DFT results

We ran r2SCAN meta-GGA on Bi2LuO4Br (P4/mmm) and found that its crystal density is 8.94 g/cm3, its energy above the lowest-energy combination of other phases is -49 meV per atom and its cohesive energy of the solid is 4.85 eV/atom. When Mo2LiS4 (I4_122) is calculated with r2SCAN meta-GGA (remark: the magnetic order is undecided), the net magnetic moment μ is 0.00 μB per atom.